According to r²SCAN+rVV10, the band of the C-O stretch of O bonded to C and Mo (one mode per cell) at the reacting site after the step W(CO)6 → W(CO)5* + CO* on bare Mo(110) (1.1 nm² cell) (remark: not checked against measurements; the product may have lower forms) has an integrated IR absorption intensity per cell, polarised along the surface normal of 6.8 km/mol. At the harmonic transition-state theory on rev-vdW-DF2 level, the reaction Pt(MeCp)(CH3)3* → Pt(MeCp)(CH2)(CH3)2* + H* on Pt(111) (remark: this method missed its lab check on barriers; an adsorbate's ring lies on the surface, and has nearly left its metal) shows a log10 of the backward rate constant in site⁻¹ s⁻¹ at 300 °C and unit coverages of -6.9. According to HSE06-D3(BJ)//r²SCAN+rVV10, the reaction O-Zr(NEtMe)3* + H2S → O-Zr(NEtMe)2(SH)* + HNEtMe (co-reactant's ligand exchange; following O-H* + Zr(NEtMe)4 → O-Zr(NEtMe)3* + HNEtMe; the grafted Zr is bonded to one O and one OH of the surface) on (101) surface of α-cristobalite SiO$_2$ with 4.9 Q³ silanols per nm² (1.63 nm² supercell) (remark: not checked against measurements) has an E$_{ads}$ before reaction (negative = bound) of -0.51 eV, a ΔE from infinitely separated reactants to infinitely separated products of -0.29 eV, an E(separated products) − E(separated reactants) at the best site found of -0.58 eV, a relative energy of the adsorbed product state before desorption (separated reactants = 0) of -1.16 eV and an energy cost of releasing the product molecule from the surface into the gas phase of 0.86 eV. At the PBEsol on HSE06 geometries level, Sc substituting for Si in 4H-silicon carbide (4H polytype, charge 0, spin 1/2, on the quasi-cubic site of Si, about Cs symmetry, nucleus: C with 3 Si at 1.83 to 1.84 Å and 1 Sc at 2.11 Å, 3.57 Å from the atom with the most spin, mean of 2 alike) shows an isotropic ¹³C hyperfine coupling constant of 2.32 MHz, a dipolar ¹³C hyperfine coupling constant T (A∥ = a$_{iso}$ + 2T) of 5.34 MHz and an atomic spin population (Voronoi partitioning) of 0.052 electrons.